Computed values

Crystal; Symmetry; System; Functional; Single-atom (Einstein) wavenumber (stiffest axis, with all other atoms held) [cm-1]; Single-atom (Einstein) wavenumber (middle axis, with all other atoms held) [cm-1]; Single-atom (Einstein) wavenumber (softest axis, with all other atoms held) [cm-1]
monoclinic hafnium dioxide; P21/c; N–N defect pair (N_{i}–N_{i}), charge +4, Ci symmetry, atom: the other of the defect's two N, with 2 O, 1 N and 4 Hf as neighbours; r²SCAN; 858; 750; 684